First-principles data

We ran DD-PBE0 on HSE06 geometries on Al on Hf's site next to F on O's site in monoclinic HfO2 (space group P21/c) (charge +1, spin 1/2, on the O site with 3 Hf at a mean 2.08 Å, about C1 symmetry, nucleus: F with 2 Hf at 2.21 Å and 1 Al at 2.35 Å, part of the defect, 2.63 Å from the atom with the most spin) (remark: a lower, rearranged state exists) and found that its isotropic ¹⁹F hyperfine coupling a is -0.96 MHz, its axial ¹⁹F hyperfine coupling b (A∥ = a + 2b) is 10.0 MHz and its net spin on the atom (in its Voronoi cell) is 0.003 electrons.

When a F–F defect pair (F_{O}–F_{O}) in α-quartz SiO₂ (space group P3₂21, No. 154) (charge -1, spin 1/2, about C1 symmetry, nucleus: F with 1 Si at 1.58 Å, part of the defect, 3.09 Å from the atom with the most spin) is calculated with hybrid DFT (HSE06) (remark: this charge is never the stable one; in a test radical the isotropic part was over 25% off the all-electron value), the isotropic ¹⁹F hyperfine coupling a is -0.38 MHz and the axial ¹⁹F hyperfine coupling b (A∥ = a + 2b) is 0.98 MHz.

We ran r2SCAN on HSE06 geometries on a F interstitial (Fᵢ) in bixbyite In₂O₃ (charge 0, spin 1/2, about C1 symmetry, nucleus: F with 2 In at 2.12 to 2.17 Å and 1 O at 2.26 Å, part of the defect, 2.26 Å from the atom with the most spin) (remark: in a test radical the isotropic part was over 25% off the all-electron value) and found that its isotropic ¹⁹F hyperfine coupling a is 160 MHz and its axial ¹⁹F hyperfine coupling b (A∥ = a + 2b) is 174 MHz.

When a F–Zn defect pair (Fᵢ–Zn_{Si}) in diamond cubic Si (space group Fd3̄m, No. 227) (charge +1, spin 1, about Cs symmetry, nucleus: F with 1 Si at 1.64 Å and 1 Zn at 2.09 Å, part of the defect, 3.1 Å from the atom with the most spin) is calculated with hybrid DFT (HSE06) (remark: the ground state is unsure; not fully relaxed; sensitive to the k-mesh; in a test radical the isotropic part was over 25% off the all-electron value), the isotropic ¹⁹F hyperfine coupling a is -9.19 MHz and the axial ¹⁹F hyperfine coupling b (A∥ = a + 2b) is -3.61 MHz.

When a F–F defect pair (Fᵢ–F_{C}) in 4H-SiC (4H polytype, charge +1, spin 1/2, on the quasi-cubic site of C, about C1 symmetry, nucleus: F with 2 Si at 1.76 to 1.80 Å, part of the defect, 2.95 Å from the atom with the most spin) is calculated with hybrid DFT (HSE06) (remark: probably depends on the cell's size; in a test radical the isotropic part was over 25% off the all-electron value), the isotropic ¹⁹F hyperfine coupling a is 895 MHz and the axial ¹⁹F hyperfine coupling b (A∥ = a + 2b) is -8.37 MHz.

When F on N's site in wurtzite GaN (space group P63mc) (charge +1, spin 1/2, about Cs symmetry, nucleus: F with 3 Ga at 2.05 to 2.07 Å, part of the defect, 2.67 Å from the atom with the most spin) is calculated with hybrid DFT (HSE06) (remark: this charge is never the stable one; in a test radical the isotropic part was over 25% off the all-electron value), the isotropic ¹⁹F hyperfine coupling a is 1537 MHz and the axial ¹⁹F hyperfine coupling b (A∥ = a + 2b) is 88.3 MHz.

When a vacancy–F defect pair (V_{Si}–F_{O}) in sinoite (Si₂N₂O) (charge -2, spin 1/2, about C1 symmetry, nucleus: F with 1 Si at 1.58 Å, part of the defect, 3.0 Å from the atom with the most spin) is calculated with DD-PBE0 on HSE06 geometries, the isotropic ¹⁹F hyperfine coupling a is -5.84 MHz, the axial ¹⁹F hyperfine coupling b (A∥ = a + 2b) is 3.85 MHz and the net spin on the atom (in its Voronoi cell) is 0.001 electrons.